Calculated properties

LiAgInF<sub>5</sub> (C2/c)
functional: DFT (r2SCAN)
mean Li Bader volume: 3.0 Å3
mean Ag Bader volume: 21.1 Å3
mean In Bader volume: 11.0 Å3
mean F Bader volume: 15.7 Å3

Pd2Pt3Ga8 (Cmmm)
functional: DFT (r2SCAN)
mean Pd Bader volume: 19.4 Å3
mean Pt Bader volume: 21.0 Å3
mean Ga Bader volume: 14.2 Å3

KCo<sub>2</sub>ScCl<sub>8</sub> (C2/m)
functional: r2SCAN+U+rVV10
mean K Bader volume: 22.4 Å3
mean Co Bader volume: 12.9 Å3
mean Sc Bader volume: 9.6 Å3
mean Cl Bader volume: 31.0 Å3

LaBiO3 (P21/c)
functional: DFT (r2SCAN)
mean La Bader volume: 20.2 Å3
mean Bi Bader volume: 19.7 Å3
mean O Bader volume: 15.2 Å3

Sr2Ir4ZnSn3 (P-4m2)
functional: DFT (r2SCAN)
mean Sr Bader volume: 18.2 Å3
mean Ir Bader volume: 26.0 Å3
mean Zn Bader volume: 14.6 Å3
mean Sn Bader volume: 19.7 Å3

La<sub>4</sub>FeGa<sub>3</sub>O<sub>12</sub> (P-1)
functional: r2SCAN+U
mean La Bader volume: 17.4 Å3
mean Fe Bader volume: 7.2 Å3
mean Ga Bader volume: 6.7 Å3
mean O Bader volume: 11.8 Å3

CaYCuSi<sub>3</sub> (Fmmm)
functional: DFT (r2SCAN)
mean Ca Bader volume: 13.4 Å3
mean Y Bader volume: 16.1 Å3
mean Cu Bader volume: 18.8 Å3
mean Si Bader volume: 22.4 Å3

Mo<sub>13</sub>Mn<sub>3</sub> (Amm2)
functional: DFT (r2SCAN)
mean Mo Bader volume: 15.9 Å3
mean Mn Bader volume: 12.7 Å3

terbium sesquioxide (Tb<sub>2</sub>O<sub>3</sub>) (Ia-3)
functional: DFT (r2SCAN)
mean Tb Bader volume: 14.5 Å3
mean O Bader volume: 15.7 Å3

Sc<sub>2</sub>PtCuGa<sub>4</sub> (Amm2)
functional: DFT (r2SCAN)
mean Sc Bader volume: 11.5 Å3
mean Pt Bader volume: 23.9 Å3
mean Cu Bader volume: 16.3 Å3
mean Ga Bader volume: 16.9 Å3

ordered Mg<sub>1.5</sub>Zn<sub>4.5</sub>Ga (Immm)
functional: DFT (r2SCAN)
mean Mg Bader volume: 6.6 Å3
mean Zn Bader volume: 18.9 Å3
mean Ga Bader volume: 19.3 Å3

LiGaSiO4 (R3)
functional: DFT (r2SCAN)
mean Li Bader volume: 3.0 Å3
mean Ga Bader volume: 8.6 Å3
mean Si Bader volume: 2.8 Å3
mean O Bader volume: 16.3 Å3

CrSb<sub>2</sub>S<sub>6</sub> (C2/m)
functional: r2SCAN+rVV10
mean Cr Bader volume: 9.7 Å3
mean Sb Bader volume: 15.9 Å3
mean S Bader volume: 25.8 Å3

ScPoAt (Pmmn)
functional: r2SCAN+rVV10
mean Sc Bader volume: 12.3 Å3
mean Po Bader volume: 45.4 Å3
mean At Bader volume: 50.5 Å3

Sc<sub>6</sub>NbAl<sub>5</sub> (Immm)
functional: DFT (r2SCAN)
mean Sc Bader volume: 12.5 Å3
mean Nb Bader volume: 27.4 Å3
mean Al Bader volume: 26.6 Å3

BaCrSbO<sub>6</sub> (P312)
functional: r2SCAN+U
mean Ba Bader volume: 25.6 Å3
mean Cr Bader volume: 6.4 Å3
mean Sb Bader volume: 9.2 Å3
mean O Bader volume: 15.2 Å3

La<sub>7</sub>GaBi<sub>2</sub>N<sub>2</sub> (I4/mmm)
functional: r2SCAN+rVV10
mean La Bader volume: 24.8 Å3
mean Ga Bader volume: 35.4 Å3
mean Bi Bader volume: 49.8 Å3
mean N Bader volume: 14.3 Å3

Sc<sub>2</sub>RuBi (P4/mmm)
functional: DFT (r2SCAN)
mean Sc Bader volume: 12.1 Å3
mean Ru Bader volume: 26.6 Å3
mean Bi Bader volume: 33.9 Å3

HfMn<sub>6</sub>Al<sub>6</sub> (Imm2)
functional: DFT (r2SCAN)
mean Hf Bader volume: 16.0 Å3
mean Mn Bader volume: 16.2 Å3
mean Al Bader volume: 13.2 Å3

Rb<sub>3</sub>CmAt<sub>6</sub> (C2)
functional: r2SCAN+rVV10
mean Rb Bader volume: 30.9 Å3
Bader basin volume averaged over Cm sites: 22.8 Å3
mean At Bader volume: 63.8 Å3

Sc6BTe5 (C2/m)
functional: DFT (r2SCAN)
mean Sc Bader volume: 12.3 Å3
mean B Bader volume: 24.7 Å3
mean Te Bader volume: 38.2 Å3

Ni5SiSb (P4/mmm)
functional: DFT (r2SCAN)
mean Ni Bader volume: 11.9 Å3
mean Si Bader volume: 10.7 Å3
mean Sb Bader volume: 16.5 Å3

In5Sn (C2/m)
functional: DFT (r2SCAN)
mean In Bader volume: 26.6 Å3
mean Sn Bader volume: 29.3 Å3

Zr<sub>3</sub>AlN (Cmcm)
functional: DFT (r2SCAN)
mean Zr Bader volume: 16.6 Å3
mean Al Bader volume: 25.2 Å3
mean N Bader volume: 12.5 Å3